With rev-vdW-DF2, we obtain for AlI adsorbed on Al-terminated Ni2Al3(10-11) (remark: this method missed its lab check) a chemisorption or physisorption energy (negative if bound) of -2.33 eV and an E_form (ref. Al(s), HI(g), H2(g)) of -1.84 eV.
Calculations on a Ga atom (bonded to 5 O; 3.76 Å from the defect) at an O vacancy holding one H (charge -1; as H on metal; the missing O was bonded to 3 Ga; nearest metals Ga at 1.7 Å, Ga at 1.8 Å, Ga at 2.2 Å, In at 3.2 Å and Ga at 3.4 Å) in a-In-Ga-O (cation ratio In:Ga = 1:5) with LAK on r2SCAN geometries (remark: such values missed their lab check; a learned potential made the glass; metals trap two of the electrons, and in HSE06 such forms are almost never as stable as charge +1) yield a ⁷¹Ga quadrupole coupling C_Q (eQV_zz/h) of -19.1 MHz.
With HSE06 (partly with r2SCAN force constants) + T-matrix and Boltzmann transport, we obtain for a Mo_C center in diamond (C) (defect charge +2, Mo in a relaxed off-site position, scattering by free carriers excluded, 1e20 defects per cm³) (remark: the same calculation in r2SCAN missed its lab check on dopants that give free carriers; from a small supercell, whose images affect the defect strongly) a mean phonon-defect scattering rate at 4 THz (mass perturbation only) of 3.1 ns⁻¹, a mean phonon-defect scattering rate at 6 THz (mass perturbation only) of 35 ns⁻¹, a mean phonon-defect scattering rate at 8 THz (mass perturbation only) of 540 ns⁻¹, a mean phonon-defect scattering rate at 12 THz (mass perturbation only) of 150 ns⁻¹, a mean phonon-defect scattering rate at 16 THz (mass perturbation only) of 67 ns⁻¹ and a mean phonon-defect scattering rate at 24 THz (mass perturbation only) of 75 ns⁻¹.
Calculations on WOF4* → WOF3* + F* on Cl-precovered, Si-terminated tetragonal WSi2(112) (6.4 Cl/nm²) (simulation cell of 1.24 nm² in the surface plane) with optB88-vdW//rev-vdW-DF2 (remark: the same calculation in rev-vdW-DF2 missed its lab check on clean surfaces' barriers; the surface itself rearranges; the layer has a lower arrangement that the search missed; may include a further rebuilding of the surface) yield a barrier height from the adsorbed reactant to the transition state of 0.71 eV.